First-principles data

[hybrid DFT (HSE06)] GaS, Te substituting for S in a sheet, 1 in 18 (remark: doubtful): electron affinity = 3.35 eV
[PBE+D3(BJ)] LiNO3 in R-3c, #167, neutral interstitial N (N_i), 30-site supercell: total magnetization of the cell = 1 μ_B, highest spin magnetic moment among all atomic sites = 0.317 μ_B
[DFT-PBE] Mg3P2 in Pn-3m, #224, (111) facet, slab thickness = 13.9 Å: electron affinity = 3.04 eV
[DFT-PBEsol] alpha-GeTe in R3m, #160, (11-20) facet, slab thickness = 4.2 Å: surface energy σ = 0.28 J/m2
[DFT-PBE] wurtzite ZnO, N substitutional on O (NO), 1 out of 18: total magnetization of the cell = 0.999 μ_B, highest spin magnetic moment among all atomic sites = 0.301 μ_B
[PBEsol+D3(BJ)] CdHgSeTe in P3m1, #156, (11-20) facet, slab thickness = 6.8 Å: IP = 5.40 eV
[HSE06@PBE] Sn3Ge3SeS2Te3 in Cm, #8, (010) facet, slab thickness = 12.4 Å: calculated Eg = 1.07 eV
[DFT-PBEsol] CoPtSi4 in R-3m, #166, (11-20) facet, slab thickness = 5.8 Å: mean nearest-neighbour distance = 2.293 angstrom, vertical distance between the film's topmost and bottommost nuclei = 3.950 angstrom, closest atom–atom distance = 2.249 angstrom